PBEsol predicts that trigonal Y$_2$C (No. 164) has a formation energy of -0.31 eV atom⁻¹.
r²SCAN gives SrZnAl2O5 (C2) a formation energy of -2.74 eV atom⁻¹.
HSE06 predicts that orthorhombic SrMgSe$_4$ (No. 23) has a computed energy gap of 1.87 eV.
optB86b-vdW gives Ag2Au3Zn (P4/mmm) a formation energy of -0.12 eV atom⁻¹.
TM predicts that RbZn2AlS4 (I-42m) has an electron effective mass m* of 0.21 mₑ.
LDA (VWN) gives trigonal SnPbS$_2$ (No. 164) an average DOS within approximately ±0.4 eV of the Fermi level of 0.117 states/eV per atom.
HSE06+D3(BJ) gives tetragonal ordered Ta$_{0.5}$Nb$_{1.5}$Se (No. 99) (-1.5% biaxial strain in the (001) plane) a wavenumber of the lowest-lying optical phonon at the Brillouin zone centre (negative if imaginary) of 74.38 1/cm.
r²SCAN gives CaIrCoSi2 (I-4m2) a formation energy of -0.79 eV atom⁻¹.